Simulation summary

Sr3Zn2Ga (P-3m1) by MACE-MPA-0 (machine-learned potential) => formation energy -0.26 eV atom⁻¹
Ca5Mg (P-6m2) by HSE03 => density of states within about 0.4 eV of the Fermi energy 0.988 states/eV per atom